* YFe3Si2 in P6/mmm, no. 191: r2SCAN meta-GGA real dielectric function ε_1(633 nm) -1.5, ε″(633 nm) 23
* Sr2AuGe2 in C2/m, no. 12: r2SCAN meta-GGA real dielectric function ε_1(633 nm) 6.6, ε″(633 nm) 12